DFT results

Calculations on tetragonal Cd1 Mn4 Se5 (space group I$\bar{4}$) with r2SCAN+rVV10 yield a volumetric mass density of 4.77 g cm⁻³ and an atomisation energy per atom of 3.73 eV per atom.